{"formula": "zinc-blende InP", "sg": "F-43m", "case": "Ge atom occupying a P lattice site, charge 0, spin 1/2, about C1 symmetry, nucleus: In with 3 P at 2.56 to 2.58 Å and 1 Ge at 2.58 Å, 2.58 Å from the atom with the most spin", "xc": "HSE06", "remark": "sensitive to the k-mesh", "net spin on the atom (in its Voronoi cell) [electrons]": 0.004, "net s spin on the atom (in its PAW sphere) [electrons]": -0.003, "net p spin on the atom (in its PAW sphere) [electrons]": 0.001, "net d spin on the atom (in its PAW sphere) [electrons]": 0.008}
{"formula": "monoclinic HfO2", "sg": "P21/c", "case": "complex formed by a Nb atom occupying a Hf lattice site and a Sr atom occupying a Hf lattice site, charge -2, spin 1/2, about C1 symmetry, nucleus: Hf with 7 O at 2.05 to 2.24 Å, 3.39 Å from the atom with the most spin", "xc": "HSE06", "net spin on the atom (in its Voronoi cell) [electrons]": 0.005, "net d spin on the atom (in its PAW sphere) [electrons]": 0.004}
{"formula": "a-Y2O3", "case": "one N2 molecule, at one cell's bottleneck, centred 1.82 Å from the nearest atom of the undisturbed glass, closest contact N to O 2.18 Å", "xc": "transition-state theory on r²SCAN+rVV10", "remark": "not checked against measurements; a learned potential made the glass; bonds of the glass change; the gas is partly an ion, which semilocal DFT favours; a lower path may be missing; uncertain by an order of magnitude or more; a real film may be far more permeable", "log10 of the permeability in mol/(m s Pa) (that cell's, dilute gas, 25 °C)": -71.4, "log10 of the permeability in mol/(m s Pa) (that cell's, dilute gas, 200 °C)": -50.8, "log10 of the permeability in mol/(m s Pa) (that cell's, dilute gas, 400 °C)": -40.2}
{"formula": "a Ga vacancy near the interface of Al2SiO5 on GaN(0001)", "case": "6.1 Å into the GaN from interface 1, the Ga face, (0001), of GaN against Al2SiO5, at a site bonded to 4 N", "xc": "HSE06", "remark": "one site in one model; a metastable level; the defect moves or rebonds away from this site; a broken-symmetry spin state; this method missed its lab check; includes rebonding", "vertical level above valence band of GaN (charge +2 to +1) [eV]": 2.66, "relaxation energy after the vertical transition (charge +2 to +1) [eV]": 1.70, "mass-weighted displacement ΔQ between the charge states (+2/+1) [amu^½ Å]": 11.7}
{"formula": "thermal ALD of RhAl on Al/Rh-terminated RhAl(110) from Rh(CH2CHCH2)3, then Al(CH3)3, then H2", "case": "doses: 10 Pa for 2 s then 100 Pa for 10 s then 100 Pa for 10 s, with 5 s purges", "xc": "a mean-field microkinetic model on r²SCAN+rVV10//rev-vdW-DF2 (worse than guessing on published processes)", "remark": "this model missed its lab check; the model has no sink for the precursor's carbon, so any that stays limits growth; self-limited growth, off the film's composition; not yet steady", "net Rh growth per cycle (100 °C) [atoms/nm²]": 0.19}
{"formula": "interstitial Ge in PSG, P/Si = 0.125", "case": "charge +3, Fermi level at mid-gap, mean over cells' lowest sites", "xc": "PBEsol on r²SCAN geometries", "remark": "not checked against measurements; the glass is a bond-switching model", "solution energy (against bulk Ge) [eV]": 6.78, "solution energy (against a free Ge atom) [eV]": 2.63}
{"formula": "amorphous In2O3", "case": "In atom (bonded to 6 O; 3.76 Å from the defect) at an O vacancy holding two H (charge +2; as one H on metal and a hydroxyl; the missing O was bonded to 4 In; nearest metals In at 2.1 Å, In at 2.1 Å, In at 2.4 Å, In at 2.6 Å and In at 3.5 Å)", "xc": "HSE06 on r²SCAN geometries", "remark": "such values missed their lab check, which had only other elements; a learned potential made the glass", "quadrupole coupling C_Q of ¹¹⁵In [MHz]": 173}
{"formula": "GaN/SiO2 heterostructure formed on the polar surfaces of GaN", "case": "O atom (bonded to 3 Si at 1.74 to 1.97 Å; 2.3 Å from the defect's centre; 1.4 Å into the amorphous SiO2 from the interface at the N face (000-1) of GaN) at an O vacancy (charge 0; 2.7 Å into the amorphous SiO2 from the interface at the N face (000-1) of GaN) in a stack", "xc": "HSE06", "remark": "one small model of the interface", "intrinsic-atomic-orbital (IAO) charge of O (ground state) [e]": -0.82}
{"formula": "TiB2", "sg": "P6/mmm", "case": "additional atom of molybdenum, having taken the site of one Ti, which it pushed off", "xc": "r²SCAN", "Bader charge of Mo [e]": 0.86, "magnetic moment of Mo [μB]": 0, "relaxation volume [Å³]": 20.8, "shortest Mo-B distance [Å]": 2.32, "shortest Mo-Ti distance [Å]": 2.45}
{"formula": "Al2O3", "sg": "R-3c", "case": "cleavage through a sheet of interstitial H in the (01-12) plane, corundum-type structure, 4.1 H per nm² or 1 per primitive cell of the plane, neutral cell, cut between atomic planes 1.35 Å apart, with O outermost on both sides", "xc": "r²SCAN", "remark": "not checked against measurements", "change in the rigid work of separation per H atom (from the pure crystal's) [eV]": -1.26, "peak traction (in rigid separation) [GPa]": 36.8, "relative change in the peak traction (from the pure crystal's) [%]": -14.6}
{"formula": "TaSi2", "sg": "P6222", "case": "unsupported Ø 0.87 nm nanowire with [0001] axial orientation, made, 27 atoms per repeat, as Ta9Si18", "xc": "RPBE on rescaled r²SCAN geometries", "remark": "this method missed its lab check on elements' work functions; partly reconstructed from the ideal cut", "work function [eV]": 4.26}
{"formula": "an extra Ag atom in organosilicate glass (SiCOH) with one methyl group to each Si", "case": "Fermi level at mid-gap", "xc": "HSE06 on r²SCAN geometries", "remark": "not checked against measurements; the glass is a bond-switching model", "most stable charge state [e]": 1}
{"formula": "interstitial Ca in amorphous Ga2O3", "case": "Fermi level at mid-gap", "xc": "PBEsol on r²SCAN geometries", "remark": "not checked against measurements; a learned potential made the glass", "most stable charge state [e]": 2}
{"formula": "Ge4SeS3", "sg": "P-1", "case": "Si atom occupying a S lattice site, an ordered alloy, on the 2i site with 3 Ge neighbours at a mean 2.44 Å", "xc": "HSE06", "distance from the Si atom to its nearest neighbour, Ge (charge 0) [Å]": 2.44, "displacement of the Si atom from the lattice site (charge 0) [Å]": 0.66, "distance from the Si atom to its nearest neighbour, Ge (charge -2) [Å]": 2.45, "displacement of the Si atom from the lattice site (charge -2) [Å]": 0.11}
{"formula": "gas-phase ligand exchange Rh(EtCp)(chd) + Al(CH3)3 → Rh(CH3)(chd) + Al(EtCp)(CH3)2", "case": "chd: 1,3-cyclohexadiene", "xc": "PW6B95-D3(BJ)//ωB97X-D3(BJ)", "remark": "not checked against measurements", "transition-state enthalpy at 298 K (relative to the separated reactants, singlet path, step 1 of 2) [kJ/mol]": 44.4}
{"formula": "wurtzite GaN", "case": "complex formed by a Fe atom occupying a Ga lattice site and a S atom occupying a N lattice site, charge +1, spin 5/2, about C3v symmetry, nucleus: Ga with 4 N at 1.94 to 1.98 Å, 4.77 Å from the atom with the most spin", "xc": "HSE06", "remark": "the isotropic part lacks core polarization", "principal ⁶⁹Ga hyperfine value (smallest in size) [MHz]": 2.09, "principal ⁶⁹Ga hyperfine value (middle in size) [MHz]": 2.09, "principal ⁶⁹Ga hyperfine value (largest in size) [MHz]": 3.98}
{"formula": "heavily doped InGaZnO4 (R3m) in which 1.4×10²¹ lead atoms per cm³ replace 11.1% of the zinc atoms", "case": "crystal with Ga and Zn in separate layers, periodic array of neutral dopants, at the undoped r2SCAN lattice, no spin-orbit coupling", "xc": "LAK on r²SCAN geometries", "remark": "not checked against measurements; the conduction band edge is ill-defined", "shift on doping of the lowest level into which the conduction band edge splits [eV]": -1.121, "spectral weight of the lowest level into which the conduction band edge splits [%]": 39, "shift on doping of the second-lowest level into which the conduction band edge splits [eV]": 0.541, "spectral weight of the second-lowest level into which the conduction band edge splits [%]": 59}
{"formula": "TiSi2", "sg": "Cmcm", "case": "Zn diffusion via vacancies, on Si's site, paired with a vacancy of Si, axes a < c < b", "xc": "RPBE on r²SCAN geometries", "remark": "the same calculation in r2SCAN missed its lab check", "activation energy of diffusion at a fixed vacancy concentration [eV]": 0.86}
{"formula": "*HfH(NH)Cl → *Hf(NH)Cl + *H on the Hf/N-terminated HfN(100) facet", "xc": "harmonic transition-state theory on r²SCAN+rVV10//rev-vdW-DF2", "remark": "the same calculation in rev-vdW-DF2 missed its lab check on barriers", "log10 of the forward rate constant in s⁻¹ (200 °C)": 4.1, "log10 of the forward rate constant in s⁻¹ (300 °C)": 5.7, "log10 of the forward rate constant in s⁻¹ (400 °C)": 6.9, "log10 of the backward rate constant in s⁻¹ (300 °C, per site at unit coverages)": 8.5}
{"formula": "amorphous phase of In-Ga-Zn-O with 1:3:6 cation stoichiometry", "case": "O atom (bonded to 1 Ga and 2 Zn; 2.56 Å from the defect) at an O vacancy holding one H (charge -1; as H on metal; the missing O was bonded to 2 Ga and 1 Zn; nearest metals Ga at 1.7 Å, Zn at 1.9 Å, Ga at 2.5 Å, Zn at 3.2 Å and Ga at 3.3 Å)", "xc": "r²SCAN", "remark": "not checked against measurements; a learned potential made the glass; it may ionize in a larger cell; metals trap two of the electrons, and in HSE06 such forms are almost never as stable as charge +1; without the cell's charged background, about 0.2 eV higher per unit of positive charge; with the core hole its sign may differ", "initial-state O 1s binding-energy shift (relative to its element's mean in the defect-free film) [eV]": -0.32, "initial-state O 1s binding-energy shift (relative to the same atom without the defect) [eV]": 0.16}
{"formula": "F⁻-induced Sn–O bond scission in the SnO2 model cluster Sn(OH)F2-OSn(OH)3 in water", "case": "3 further explicit waters, etchant at 1 mol/L, a path on which the metal first binds the new group", "xc": "r²SCAN-D4/SMD//B3LYP-D4", "remark": "this method missed its lab check; includes the metal's uptake of water; the metal may hold too few waters; forms with a further bridge, which can be much lower, were left out", "Gibbs energy of the reactant complex relative to the separated reactants (25 °C) [kJ/mol]": -142.9, "Gibbs energy of the intermediate relative to the separated reactants (with the bond whole and a new group other than water on the metal, 25 °C) [kJ/mol]": -188.7, "Gibbs energy of the second transition state relative to the separated reactants (Sn-O breaks, 25 °C) [kJ/mol]": -117.6, "Gibbs energy of the product complex relative to the separated reactants (25 °C) [kJ/mol]": -146.2}
{"formula": "NH3-promoted Si–N hydrolysis of the silicon nitride model cluster Si(NHSiH3)(OH)2-NHSiH3 in water", "case": "3 further explicit waters, etchant at 1 mol/L, associative path", "xc": "LC-ωPBE-D3(BJ)/SMD//B3LYP-D4", "remark": "this method missed its lab check; in ωB97M-V/SMD it lies below a neighboring minimum, so is no barrier from that side", "Gibbs energy of the third transition state relative to the separated reactants (Si-N breaks, 25 °C) [kJ/mol]": 37.1}
{"formula": "loss of one H atom from adsorbed CH3CHCH2N(CH3)CH3 to the surface, forming CH3CHCHN(CH3)CH3* and H*, on Al-terminated Ni2Al3(10-11)", "xc": "rev-vdW-DF2", "C-H distance in the transition state (breaking bond) [Å]": 1.79, "magnitude of the transition state's imaginary frequency (rigid slab) [cm-1]": 362, "net Bader charge on the adsorbate in the transition state [e]": -0.83, "zero-point correction to the forward barrier [eV]": -0.18}
{"formula": "one O atom on free-standing graphene with a single C vacancy whose 3 rim atoms are replaced by N", "xc": "r²SCAN+rVV10", "remark": "barely checked against measurements", "binding energy (at its deepest site, against the free atom, positive if bound) [eV]": 2.89, "energy relative to ½ O2 (at its deepest site) [eV]": -0.08, "energy relative to an adatom on the pristine sheet (at its deepest site) [eV]": -1.09}